Relaxed structures from a DFT study of Sn on Si's site next to Te on Si's site in Si (Fd-3m)

They can include metastable forms, forms that only their symmetry keeps from distorting, and reference structures, such as a clean host or a free molecule. Many lattices were held, and may come from another functional. Learned potentials proposed many of the starting structures, and made any amorphous part.

A supercell with the defect (511 Si and 1 Te atoms, charge +2), relaxed in r2SCAN:
512
Lattice="21.7769 0 0 0 0 21.777 0 -21.777 0" pbc="T T T"
Si 0.681 -21.097 0.68
Si 6.124 -21.096 0.68
Si 11.569 -21.096 0.68
Si 17.013 -21.097 0.68
Si 3.403 -18.374 0.681
Si 8.846 -18.374 0.68
Si 14.291 -18.374 0.68
Si 19.735 -18.374 0.68
Si 0.681 -15.652 0.681
Si 6.125 -15.652 0.68
Si 11.568 -15.652 0.68
Si 17.013 -15.652 0.68
Si 3.403 -12.93 0.681
Si 8.847 -12.93 0.681
Si 14.291 -12.93 0.68
Si 19.735 -12.93 0.681
Si 0.681 -10.208 0.68
Si 6.125 -10.208 0.681
Si 11.569 -10.208 0.681
Si 17.013 -10.208 0.68
Si 3.403 -7.486 0.681
Si 8.847 -7.486 0.681
Si 14.291 -7.486 0.68
Si 19.736 -7.486 0.68
Si 0.681 -4.764 0.68
Si 6.125 -4.764 0.681
Si 11.569 -4.764 0.68
Si 17.013 -4.764 0.68
Si 3.403 -2.042 0.68
Si 8.847 -2.041 0.68
Si 14.291 -2.042 0.68
Si 19.736 -2.042 0.68
Si 4.764 -19.735 2.041
Si 10.208 -19.736 2.04
Si 15.653 -19.734 2.039
Si 21.098 -19.734 2.04
Si 2.042 -17.013 2.041
Si 7.486 -17.013 2.041
Si 12.93 -17.013 2.04
Si 18.376 -17.012 2.04
Si 4.764 -14.291 2.041
Si 10.208 -14.291 2.041
Si 15.653 -14.29 2.041
Si 21.097 -14.291 2.041
Si 2.042 -11.569 2.041
Si 7.486 -11.569 2.041
Si 12.93 -11.569 2.042
Si 18.374 -11.569 2.041
Si 4.764 -8.847 2.041
Si 10.207 -8.847 2.041
Si 15.652 -8.848 2.041
Si 21.096 -8.847 2.041
Si 2.042 -6.125 2.041
Si 7.485 -6.125 2.041
Si 12.929 -6.126 2.04
Si 18.374 -6.125 2.04
Si 4.764 -3.403 2.042
Si 10.207 -3.404 2.04
Si 15.651 -3.404 2.039
Si 21.097 -3.402 2.04
Si 2.043 -0.68 2.041
Si 7.485 -0.681 2.041
Si 12.929 -0.682 2.039
Si 18.375 -0.68 2.039
Si 3.403 -21.097 3.403
Si 8.844 -21.094 3.399
Si 14.288 -21.094 3.396
Si 19.737 -21.098 3.399
Si 0.681 -18.374 3.402
Si 6.124 -18.374 3.402
Si 11.566 -18.372 3.4
Si 17.012 -18.373 3.399
Si 3.403 -15.652 3.403
Si 8.846 -15.651 3.402
Si 19.735 -15.652 3.402
Si 14.288 -15.649 3.4
Si 0.681 -12.93 3.403
Si 6.125 -12.93 3.402
Si 11.568 -12.93 3.402
Si 17.013 -12.93 3.403
Si 3.403 -10.208 3.402
Si 8.847 -10.208 3.403
Si 14.291 -10.208 3.403
Si 19.736 -10.209 3.402
Si 0.681 -7.487 3.402
Si 6.124 -7.486 3.403
Si 11.568 -7.486 3.402
Si 17.015 -7.489 3.399
Si 3.403 -4.764 3.402
Si 8.846 -4.764 3.402
Si 14.292 -4.765 3.399
Si 19.738 -4.767 3.4
Si 0.684 -2.044 3.4
Si 6.124 -2.041 3.403
Si 11.567 -2.041 3.399
Si 17.016 -2.044 3.396
Si 15.652 -0.681 4.748
Si 2.043 -19.734 4.762
Si 7.485 -19.735 4.763
Si 12.929 -19.735 4.756
Si 18.382 -19.728 4.755
Si 4.764 -17.013 4.763
Si 10.207 -17.012 4.763
Si 15.657 -17.005 4.755
Si 21.099 -17.011 4.761
Si 2.042 -14.291 4.763
Si 7.486 -14.291 4.764
Si 12.93 -14.29 4.764
Si 18.376 -14.29 4.762
Si 4.764 -11.569 4.763
Si 10.208 -11.569 4.763
Si 15.652 -11.569 4.764
Si 21.097 -11.569 4.763
Si 2.042 -8.847 4.764
Si 7.485 -8.847 4.763
Si 12.928 -8.848 4.762
Si 18.374 -8.848 4.763
Si 4.764 -6.125 4.763
Si 10.206 -6.126 4.762
Si 15.648 -6.133 4.756
Si 21.097 -6.125 4.763
Si 2.043 -3.402 4.763
Si 7.485 -3.404 4.762
Si 12.923 -3.409 4.756
Si 18.375 -3.403 4.756
Si 4.764 -0.68 4.764
Si 10.2 -0.685 4.756
Si 21.105 -0.676 4.755
Si 0.685 -21.098 6.123
Si 6.124 -21.096 6.124
Si 11.551 -21.085 6.107
Si 17.012 -21.097 6.1
Si 3.403 -18.374 6.125
Si 8.844 -18.372 6.122
Si 14.28 -18.356 6.107
Si 19.738 -18.372 6.123
Si 0.681 -15.652 6.125
Si 6.124 -15.652 6.124
Si 11.566 -15.649 6.122
Si 17.012 -15.648 6.123
Si 3.403 -12.93 6.125
Si 8.846 -12.93 6.124
Si 14.291 -12.929 6.125
Si 19.735 -12.93 6.125
Si 0.681 -10.209 6.124
Si 6.125 -10.208 6.125
Si 11.569 -10.209 6.125
Si 17.014 -10.209 6.124
Si 3.403 -7.486 6.124
Si 8.846 -7.487 6.124
Si 14.292 -7.49 6.123
Si 19.738 -7.489 6.122
Si 0.683 -4.767 6.122
Si 6.124 -4.764 6.125
Si 11.567 -4.765 6.124
Si 17.024 -4.782 6.107
Si 19.753 -2.053 6.107
Si 3.403 -2.042 6.125
Si 8.843 -2.041 6.123
Si 14.293 -2.04 6.103
Si 15.684 -19.696 7.447
Si 15.623 -3.441 7.448
Si 12.892 -0.71 7.448
Si 18.414 -0.649 7.447
Si 4.764 -19.735 7.486
Si 10.2 -19.735 7.485
Si 21.105 -19.728 7.478
Si 2.043 -17.012 7.484
Si 7.485 -17.012 7.486
Si 12.929 -17.006 7.485
Si 18.382 -17.004 7.478
Si 4.764 -14.291 7.486
Si 10.208 -14.29 7.486
Si 15.653 -14.288 7.485
Si 21.098 -14.29 7.484
Si 2.042 -11.569 7.486
Si 7.486 -11.569 7.486
Si 12.93 -11.569 7.486
Si 18.374 -11.569 7.486
Si 4.764 -8.847 7.486
Si 10.207 -8.848 7.484
Si 15.651 -8.849 7.484
Si 21.097 -8.848 7.486
Si 2.043 -6.125 7.486
Si 7.485 -6.126 7.484
Si 12.923 -6.132 7.479
Si 18.375 -6.132 7.485
Si 4.764 -3.403 7.486
Si 10.2 -3.409 7.479
Si 21.104 -3.403 7.485
Si 2.044 -0.68 7.485
Si 7.483 -0.681 7.484
Si 14.141 -20.944 8.694
Si 17.166 -2.192 8.694
Si 3.404 -21.097 8.847
Si 8.84 -21.094 8.844
Si 19.76 -21.097 8.848
Si 0.685 -18.373 8.848
Si 6.124 -18.374 8.846
Si 11.551 -18.357 8.836
Si 17.012 -18.35 8.848
Si 3.403 -15.652 8.847
Si 8.844 -15.649 8.845
Si 14.288 -15.645 8.844
Si 19.737 -15.648 8.848
Si 0.681 -12.93 8.847
Si 6.124 -12.93 8.847
Si 11.569 -12.929 8.847
Si 17.013 -12.929 8.847
Si 3.403 -10.208 8.847
Si 8.847 -10.208 8.847
Si 14.291 -10.209 8.847
Si 19.736 -10.209 8.846
Si 0.684 -7.489 8.845
Si 6.124 -7.486 8.847
Si 11.567 -7.49 8.848
Si 17.016 -7.493 8.844
Si 3.403 -4.764 8.847
Si 8.843 -4.766 8.848
Si 14.293 -4.787 8.849
Si 19.753 -4.782 8.836
Si 0.687 -2.044 8.844
Si 6.124 -2.042 8.847
Si 11.546 -2.04 8.849
Si 2.044 -19.734 10.207
Si 7.483 -19.734 10.209
Si 12.892 -19.697 10.237
Si 18.414 -19.696 10.177
Si 4.764 -17.013 10.208
Si 10.2 -17.005 10.212
Si 15.652 -16.997 10.208
Si 21.105 -17.005 10.204
Si 2.043 -14.29 10.207
Si 7.485 -14.29 10.209
Si 12.929 -14.289 10.209
Si 18.375 -14.288 10.207
Si 4.764 -11.569 10.208
Si 10.208 -11.569 10.208
Si 15.652 -11.569 10.208
Si 21.096 -11.569 10.208
Si 2.043 -8.848 10.209
Si 7.485 -8.848 10.207
Si 12.929 -8.85 10.207
Si 18.376 -8.849 10.209
Si 4.764 -6.125 10.208
Si 10.199 -6.134 10.204
Si 15.652 -6.142 10.208
Si 21.104 -6.133 10.212
Si 2.044 -3.404 10.209
Si 7.483 -3.404 10.207
Si 12.89 -3.443 10.179
Si 18.412 -3.441 10.237
Si 4.764 -0.68 10.208
Si 10.191 -0.681 10.208
Te 15.65 -0.683 10.21
Si 21.113 -0.681 10.208
Si 0.687 -21.094 11.572
Si 6.124 -21.097 11.569
Si 11.546 -21.099 11.568
Si 3.403 -18.374 11.569
Si 8.843 -18.373 11.568
Si 14.293 -18.352 11.568
Si 19.753 -18.356 11.581
Si 6.124 -15.652 11.569
Si 0.684 -15.649 11.572
Si 11.567 -15.649 11.568
Si 17.016 -15.645 11.572
Si 3.403 -12.93 11.569
Si 8.847 -12.93 11.569
Si 14.291 -12.929 11.569
Si 19.736 -12.929 11.569
Si 0.681 -10.208 11.569
Si 6.124 -10.208 11.569
Si 11.568 -10.209 11.57
Si 17.013 -10.209 11.569
Si 3.403 -7.486 11.569
Si 8.843 -7.49 11.572
Si 14.288 -7.493 11.572
Si 19.737 -7.49 11.568
Si 0.684 -4.765 11.568
Si 6.124 -4.765 11.57
Si 11.549 -4.783 11.582
Si 17.011 -4.787 11.568
Si 3.403 -2.042 11.569
Si 8.839 -2.045 11.572
Si 19.758 -2.04 11.568
Si 17.166 -20.944 11.719
Si 14.135 -2.197 11.725
Si 4.764 -19.735 12.93
Si 10.2 -19.729 12.937
Si 21.104 -19.735 12.931
Si 2.043 -17.013 12.93
Si 7.485 -17.012 12.932
Si 12.923 -17.006 12.937
Si 18.375 -17.006 12.931
Si 4.764 -14.291 12.93
Si 10.207 -14.29 12.932
Si 15.651 -14.289 12.931
Si 21.097 -14.29 12.93
Si 2.042 -11.569 12.93
Si 7.486 -11.569 12.93
Si 12.93 -11.569 12.93
Si 18.374 -11.569 12.93
Si 4.764 -8.847 12.93
Si 10.207 -8.849 12.93
Si 15.653 -8.85 12.932
Si 21.098 -8.848 12.932
Si 2.043 -6.126 12.931
Si 7.484 -6.126 12.93
Si 12.929 -6.133 12.932
Si 18.381 -6.132 12.937
Si 4.764 -3.403 12.93
Si 10.199 -3.404 12.932
Si 21.104 -3.409 12.937
Si 2.044 -0.682 12.931
Si 7.483 -0.68 12.932
Si 15.623 -19.697 12.968
Si 15.681 -3.443 12.97
Si 12.89 -0.652 12.97
Si 18.412 -0.71 12.968
Si 3.403 -21.096 14.291
Si 8.843 -21.098 14.293
Si 14.293 -21.099 14.314
Si 19.753 -21.085 14.309
Si 0.684 -18.372 14.294
Si 6.124 -18.374 14.291
Si 11.567 -18.373 14.293
Si 17.024 -18.357 14.309
Si 3.403 -15.652 14.292
Si 8.846 -15.652 14.292
Si 14.292 -15.649 14.293
Si 19.738 -15.649 14.294
Si 0.681 -12.93 14.292
Si 6.125 -12.93 14.291
Si 11.569 -12.93 14.291
Si 17.013 -12.929 14.291
Si 3.403 -10.208 14.291
Si 8.846 -10.209 14.292
Si 14.29 -10.209 14.292
Si 19.735 -10.209 14.291
Si 0.681 -7.486 14.292
Si 6.124 -7.487 14.292
Si 11.565 -7.49 14.295
Si 17.012 -7.49 14.293
Si 3.403 -4.764 14.291
Si 8.843 -4.767 14.295
Si 14.278 -4.783 14.311
Si 19.737 -4.765 14.293
Si 11.549 -2.054 14.311
Si 0.684 -2.041 14.293
Si 6.124 -2.042 14.292
Si 17.011 -2.04 14.314
Si 2.043 -19.736 15.652
Si 7.485 -19.734 15.654
Si 12.923 -19.729 15.66
Si 18.375 -19.735 15.66
Si 4.764 -17.013 15.652
Si 10.206 -17.012 15.654
Si 15.648 -17.005 15.66
Si 21.097 -17.012 15.653
Si 2.042 -14.291 15.652
Si 7.485 -14.291 15.653
Si 12.929 -14.29 15.653
Si 18.374 -14.29 15.652
Si 4.764 -11.569 15.652
Si 10.208 -11.569 15.652
Si 15.652 -11.569 15.652
Si 21.097 -11.569 15.652
Si 2.042 -8.847 15.653
Si 7.485 -8.847 15.652
Si 12.93 -8.849 15.653
Si 18.376 -8.848 15.654
Si 4.763 -6.125 15.652
Si 10.207 -6.126 15.654
Si 15.656 -6.134 15.661
Si 21.098 -6.126 15.654
Si 2.043 -3.404 15.653
Si 7.484 -3.403 15.653
Si 12.929 -3.404 15.661
Si 18.381 -3.409 15.66
Si 4.764 -0.68 15.652
Si 10.199 -0.676 15.661
Si 15.652 -0.681 15.669
Si 21.104 -0.685 15.66
Si 0.684 -21.094 17.017
Si 6.124 -21.097 17.013
Si 11.567 -21.098 17.017
Si 17.016 -21.094 17.02
Si 3.403 -18.374 17.014
Si 8.846 -18.374 17.014
Si 14.292 -18.373 17.017
Si 19.738 -18.372 17.016
Si 0.681 -15.651 17.014
Si 6.124 -15.652 17.013
Si 11.568 -15.652 17.014
Si 17.015 -15.649 17.017
Si 3.403 -12.93 17.013
Si 8.847 -12.93 17.013
Si 14.291 -12.93 17.013
Si 19.736 -12.93 17.014
Si 0.681 -10.208 17.013
Si 6.124 -10.208 17.014
Si 11.568 -10.209 17.014
Si 17.013 -10.208 17.013
Si 3.403 -7.486 17.013
Si 8.845 -7.487 17.015
Si 14.288 -7.49 17.017
Si 19.736 -7.487 17.014
Si 0.681 -4.764 17.014
Si 6.124 -4.765 17.014
Si 11.565 -4.767 17.017
Si 17.012 -4.766 17.017
Si 3.403 -2.041 17.013
Si 8.843 -2.045 17.017
Si 14.288 -2.045 17.021
Si 19.737 -2.041 17.017
Si 4.764 -19.735 18.374
Si 10.207 -19.734 18.376
Si 15.651 -19.734 18.377
Si 21.097 -19.735 18.375
Si 2.042 -17.013 18.374
Si 7.485 -17.012 18.375
Si 12.928 -17.012 18.375
Si 18.374 -17.012 18.375
Si 4.764 -14.291 18.374
Si 10.207 -14.291 18.375
Si 15.651 -14.29 18.375
Si 21.096 -14.291 18.374
Si 2.042 -11.569 18.374
Si 7.486 -11.569 18.374
Si 12.93 -11.569 18.374
Si 18.375 -11.569 18.374
Si 4.764 -8.847 18.374
Si 10.208 -8.847 18.375
Si 15.653 -8.848 18.375
Si 21.097 -8.847 18.375
Si 2.042 -6.125 18.375
Si 7.485 -6.125 18.375
Si 12.93 -6.126 18.376
Si 18.376 -6.126 18.376
Si 4.764 -3.403 18.374
Si 10.207 -3.403 18.376
Si 15.653 -3.404 18.377
Si 21.098 -3.404 18.375
Si 2.043 -0.681 18.375
Si 7.485 -0.68 18.375
Si 12.929 -0.68 18.377
Si 18.376 -0.681 18.377
Si 3.403 -21.096 19.736
Si 8.847 -21.097 19.736
Si 14.291 -21.097 19.736
Si 19.736 -21.096 19.736
Si 0.681 -18.374 19.736
Si 6.125 -18.374 19.735
Si 11.569 -18.374 19.736
Si 17.014 -18.374 19.736
Si 3.403 -15.652 19.736
Si 8.847 -15.652 19.736
Si 14.291 -15.652 19.736
Si 19.736 -15.652 19.736
Si 0.681 -12.93 19.736
Si 6.125 -12.93 19.735
Si 11.569 -12.93 19.736
Si 17.013 -12.93 19.736
Si 3.403 -10.208 19.735
Si 8.846 -10.208 19.736
Si 14.291 -10.208 19.736
Si 19.735 -10.208 19.735
Si 0.681 -7.486 19.736
Si 6.124 -7.486 19.736
Si 11.568 -7.487 19.736
Si 17.013 -7.486 19.736
Si 3.403 -4.764 19.736
Si 8.846 -4.765 19.736
Si 14.29 -4.765 19.736
Si 19.735 -4.764 19.736
Si 0.681 -2.041 19.736
Si 6.124 -2.042 19.736
Si 11.568 -2.042 19.736
Si 17.013 -2.042 19.736
Si 2.042 -19.735 21.096
Si 7.486 -19.735 21.096
Si 12.93 -19.735 21.096
Si 18.374 -19.735 21.096
Si 4.764 -17.013 21.096
Si 10.208 -17.013 21.096
Si 15.652 -17.013 21.096
Si 21.097 -17.013 21.096
Si 2.042 -14.291 21.096
Si 7.486 -14.291 21.096
Si 12.93 -14.291 21.096
Si 18.374 -14.291 21.096
Si 4.764 -11.569 21.096
Si 10.208 -11.569 21.096
Si 15.652 -11.569 21.096
Si 21.097 -11.569 21.096
Si 2.042 -8.847 21.096
Si 7.486 -8.847 21.096
Si 12.93 -8.847 21.097
Si 18.375 -8.847 21.096
Si 4.764 -6.125 21.096
Si 10.208 -6.125 21.097
Si 15.652 -6.125 21.096
Si 21.097 -6.125 21.096
Si 2.042 -3.403 21.096
Si 7.486 -3.403 21.097
Si 12.93 -3.403 21.096
Si 18.374 -3.403 21.096
Si 4.764 -0.68 21.096
Si 10.208 -0.68 21.096
Si 15.652 -0.68 21.096
Si 21.097 -0.68 21.096
